DFT results

With optB88-vdW, we obtain for LaCu2Ge2 in I4/mmm a DOS near EF (about ±0.2 eV) of 0.292 states/eV per atom.
With DFT-LDA, we obtain for Mg2In2S2Se3 in P-3m1 a calculated minimum direct band gap of 0.635 eV.
With evGW@r2SCAN, we obtain for AlIn2N3 in Imm2 a calculated band gap Eg of 1.62 eV.
Calculations on InGa6P7 in R3m with DFT (PBEsol) yield a transverse wave speed cT in a polycrystalline solid of 3.373 km/s and a Debye characteristic temperature from elastic data of 405.2 K.